Crystal; System; Method; Remark; Coverage-induced change in adsorption energy from the clean surface (positive if weaker) [eV]
SiH3N(CH3)2 adsorbed on Ru/Si-terminated CsCl-type RuSi(110) precovered with 14.4 Si per nm²; 0.97 nm² cell; r2SCAN+rVV10//rev-vdW-DF2; "the same calculation in rev-vdW-DF2 missed its lab check on clean surfaces; it may split as it lands; it binds differently on the clean surface"; 1.61
AlCl3 adsorbed on the F-precovered (11.9 nm⁻²), Al/Rh-terminated RhAl(110) surface; surface cell area 1.01 nm²; r2SCAN+rVV10//rev-vdW-DF2; "the same calculation in rev-vdW-DF2 missed its lab check on clean surfaces; the surface itself rearranges; the layer rearranges into a lower form than its reference; an adsorbed state may be short-lived; it may split as it lands; may include a further rebuilding of the surface; it binds differently on the clean surface"; 0.13